According to transition-state theory on rev-vdW-DF2//r2SCAN+rVV10, the reaction Hf(MeCp)2Me(OMe) → C14H19HfO* + H* (by C-H scission; Hf(MeCp)2Me(OMe) = methoxo(methyl)bis(methylcyclopentadienyl)hafnium) on ruthenium (0001) with 100% of its fcc hollows filled by adsorbed H (1.01 nm² supercell, gas pressure 10 Pa) (remark: this method missed its lab check on sticking probabilities; another reaction may be faster) has a log10 of the rate constant of the reverse reaction in s⁻¹ at 250 °C of 10.3 and a log10 of the reaction probability per impingement at T = 250 °C of -13.7. According to transition-state theory on ωB97M-V//r2SCAN+rVV10, the reaction Mo(CO)2(NO)* + H2 → MoH(CO)2(NO)* + H* (with that H on an atom that held the fragment) on hydroxylated monoclinic ZrO2(-111), with 4.5 bridging OH per nm², carrying the product of O-H* + Mo(MeCp)(CO)2(NO) → O-Mo(CO)2(NO)* + MeCpH (1.33 nm² cell, gas at 10 Pa) (remark: not checked against measurements; the reference surface relaxed to a lower form) has an Arrhenius activation energy E$_{a}$ with the adsorbed state as initial state, T = 250 °C of 0.39 eV, a log10 of the rate constant from the adsorbed state in s⁻¹ at 250 °C of 5.6, a log10 of the rate constant of the reverse reaction in s⁻¹ at 250 °C of -1.1 and a log10 of the forward rate per site in s⁻¹ at 250 °C, ignoring the reverse reaction of -1.3. At the HSE06-D3(BJ)//r2SCAN+rVV10 level, trichloro(cyclopentadienyl)hafnium adsorbed on a full inhibitor layer of acetic acid (bound by AcOH + OH* → C2H3O2* + H2O; 6.7 per nm²), less one molecule per cell, on a-HfO$_{2}$ with a surface OH coverage of 6.7 per nm² (cell footprint 1.19 nm²) (remark: not checked against measurements; includes a rearrangement of the surface; one patch of a glass that a learned potential made) shows a molecular adsorption energy, E(surface + molecule) − E(surface) − E(molecule) of -1.27 eV. According to r2SCAN+rVV10, bis(cyclopentadienyl)dimethylhafnium adsorbed on a full inhibitor layer of acetic acid (bound by AcOH → C2H3O2* + ½ H2; 6.7 per nm²) on bare copper(111) (cell footprint 1.48 nm²) (remark: not checked against measurements) has a molecular adsorption energy, E(surface + molecule) − E(surface) − E(molecule) of -0.46 eV. At the transition-state theory on optB88-vdW//r2SCAN+rVV10 level, the reaction C8H18O3P* + H2O → OctPO3H2 + OH* at a full inhibitor layer of octylphosphonic acid (bound by OctPO3H2 + NH2* → PC8H18O3* + NH3; 4.3 per nm²) on amorphous Si$_{3}$N$_{4}$, surface groups: 4.3 NH$_{2}$/nm² + 4.3 NH/nm² (1.16 nm² supercell, gas pressure 10 Pa) (remark: r2SCAN+rVV10 missed its lab check on layers' densities and losses; its edge-sharing tetrahedra may be unusually reactive; one patch of a glass that a learned potential made; the slab has a lower form) shows a base-10 logarithm of the per-site net rate in s⁻¹ at 150 °C, assuming no competing reactions of -18.1, a base-10 logarithm of the per-site net rate in s⁻¹ at 250 °C, assuming no competing reactions of -12.5, a base-10 logarithm of the per-site net rate in s⁻¹ at 350 °C, assuming no competing reactions of -8.8 and a base-10 logarithm of the per-site net rate in s⁻¹ at 450 °C, assuming no competing reactions of -6.2. According to transition-state theory on HSE06-D3(BJ)//r2SCAN+rVV10, MoCl5 adsorbed on Al$_{2}$O$_{3}$ (amorphous, 7.2 surface F per nm²) (1.11 nm² supercell, gas pressure 10 Pa) (remark: not checked against measurements; includes a rearrangement of the surface; one patch of a glass that a learned potential made; the adsorbed molecule has a nearly broken bond; the slab has a lower form) has a log10 θ$_{mol}$,eq (fractional, non-reactive) at 250 °C of 0.0. According to r2SCAN+rVV10, the reaction O-H* + AlH3(NMe3) → O-AlH2(NMe3)* + H2 (AlH3(NMe3) = trihydrido(trimethylamine)aluminium) at a full inhibitor layer of (dimethylamino)trimethylsilane (bound by SiMe3(NMe2) + H* → SiC3H9* + C2H7N; 0.7 per nm²) on methylated amorphous SiO2 (a model of SiOCH), with 2.8 Si-CH3 and 1.4 OH per nm² (1.45 nm² cell) (remark: one patch of a glass that a learned potential made; the slab may have a lower form) has a saddle-point distance d$_{TS}$ between the reacting H atoms of 1.03 Å, a r‡(Al–O) for the reacting atoms of 2.03 Å, a r‡(O–H) for the reacting atoms of 1.21 Å and a r‡(Al–H) for the reacting atoms of 1.77 Å. At the transition-state theory on optB88-vdW//r2SCAN+rVV10 level, tricarbonyl(cycloheptatriene)molybdenum adsorbed on bare Co(0001) (0.84 nm² cell, gas at 10 Pa) (remark: not checked against measurements) shows a log10 θ$_{mol}$,eq (fractional, non-reactive) at 250 °C of 0.0. According to transition-state theory on HSE06-D3(BJ)//r2SCAN+rVV10, the reaction Ru(EtCp)2 → C14H17Ru* + H* (by C-H scission; Ru(EtCp)2 = bis(ethylcyclopentadienyl)ruthenium) at a full inhibitor layer of butylphosphonic acid (bound by BuPO3H2 + OH* → PC4H10O3* + H2O; 3.4 per nm²) on amorphous MoO3 with 4.1 OH per nm² (a model of molybdenum's native oxide) (1.46 nm² cell, gas at 10 Pa) (remark: not checked against measurements; a structure isn't fully relaxed; from a constrained structure, not a true saddle; one patch of a glass that a learned potential made; with estimated vibrations) has an Arrhenius activation energy E$_{a}$ with the adsorbed state as initial state, T = 250 °C of 2.06 eV, a log10 of the rate constant from the adsorbed state in s⁻¹ at 250 °C of -6.3, a log10 of the rate constant of the reverse reaction in s⁻¹ at 250 °C of 1.3 and a log10 of the forward rate per site in s⁻¹ at 250 °C, ignoring the reverse reaction of -16.5. According to optB88-vdW//r2SCAN+rVV10, RuO4 adsorbed on a full inhibitor layer of 1-octanethiol (bound by OctSH → C8H17S* + ½ H2; 5.6 per nm²), less one molecule per cell, on clean TiN(100) (cell footprint 1.78 nm²) (remark: not checked against measurements; the reference layer relaxed to a lower form) has a molecular adsorption energy, E(surface + molecule) − E(surface) − E(molecule) of -5.21 eV. According to transition-state theory on optB88-vdW//r2SCAN+rVV10, the reaction MoO2Cl2 → MoO2Cl* + Cl* at a full inhibitor layer of aniline (bound by aniline → C6H6N* + ½ H2; 3.5 per nm²) on W(110)-(2×1)-O (0.5 ML, threefold hollow sites) (1.70 nm² supercell, gas pressure 10 Pa) (remark: not checked against measurements; from a constrained structure, not a true saddle; the product can fall back, so it assumes a further step that takes 1 s; the top may be a constrained point on the way into the layer; with estimated vibrations) has a base-10 logarithm of the per-site net rate in s⁻¹ at 250 °C, assuming no competing reactions of -17.7, a base-10 logarithm of the per-site net rate in s⁻¹ at 400 °C, assuming no competing reactions of -16.9 and a base-10 logarithm of the per-site net rate in s⁻¹ at 550 °C, assuming no competing reactions of -16.4. At the transition-state theory on r2SCAN+rVV10 level, aniline adsorbed on θ-TaN(0001) slab with a complete layer of NH sitting where the next N atoms would be (0.89 nm² supercell, gas pressure 10 Pa) (remark: not checked against measurements; a structure isn't fully relaxed) shows a log10 θ$_{mol}$,eq (fractional, non-reactive) at 250 °C of -7.1. According to optB88-vdW//r2SCAN+rVV10, the reaction Mo(PhEt)2 → Mo(PhEt)* + PhEt (Mo(PhEt)2 = bis(ethylbenzene)molybdenum) on native oxide of tungsten, modeled as amorphous WO$_{3}$ with 4.1 OH per nm² (cell footprint 1.46 nm²) (remark: r2SCAN+rVV10 missed its lab check on barriers; a lower path may exist; from a constrained structure, not a true saddle; its electronic state is in doubt; one patch of a glass that a learned potential made) has an E$_{TS}$ − E(separated reactants) of -1.02 eV. According to rev-vdW-DF2//r2SCAN+rVV10, MoO2Cl2 adsorbed on a full inhibitor layer of aniline (bound by aniline → C6H6N* + ½ H2; 3.9 per nm²), less one molecule per cell, on Mo(110)-(2×1)-O (0.5 ML, threefold hollow sites) (cell footprint 1.82 nm²) (remark: not checked against measurements) has a molecular adsorption energy, E(surface + molecule) − E(surface) − E(molecule) of -1.61 eV. At the HSE06-D3(BJ)//r2SCAN+rVV10 level, the reaction Ru(tmm)(CO)3 → RuC7H6O3* (in which the surface's O-H bond parts; Ru(tmm)(CO)3 = tricarbonyl(trimethylenemethane)ruthenium) at a full inhibitor layer of aniline (bound by aniline + OH* → C6H6N* + H2O; 3.3 per nm²) on hydroxylated hexagonal La2O3(0001), with 10.0 OH per nm² (1.20 nm² cell) (remark: not checked against measurements; the inhibitors move aside, over an unknown barrier; the slab has a lower form; the surface has many forms, and lower ones may exist) shows an E$_{TS}$ − E(separated reactants) of 1.20 eV, an activation barrier from the adsorbed state of 1.93 eV and a ΔE$_{TS}$, inhibited minus uninhibited surface, each at its best site of 1.42 eV. According to transition-state theory on rev-vdW-DF2//r2SCAN+rVV10, the reaction C4H7O* → C4H6O + H* at a full inhibitor layer of butanal (bound by butanal → C4H7O* + ½ H2; 5.4 per nm²) on bare platinum(111) (cell footprint 1.67 nm²) (remark: r2SCAN+rVV10 missed its lab check on layers' densities and losses; other bonds change too; the loss may only thin the layer; the reference surface relaxed to a lower form) has a base-10 logarithm of the per-site net rate in s⁻¹ at 150 °C, assuming no competing reactions of -1.2, a base-10 logarithm of the per-site net rate in s⁻¹ at 250 °C, assuming no competing reactions of 2.6, a base-10 logarithm of the per-site net rate in s⁻¹ at 350 °C, assuming no competing reactions of 5.0 and a base-10 logarithm of the per-site net rate in s⁻¹ at 450 °C, assuming no competing reactions of 6.4.